{"formula": "initially bare amorphous HfO2, after adsorbing 0.8 HCl per nm²", "case": "1.20 nm² cell", "xc": "r²SCAN+rVV10", "remark": "from a provisional projection; one patch of a glass that a learned potential made", "mean ICOHP of the intact back bonds to Hf before the modification (surface O bonded to 1 H of the added atoms) [eV]": -6.79, "mean ICOHP of the intact back bonds to Hf after the modification (surface O bonded to 1 H of the added atoms) [eV]": -4.23}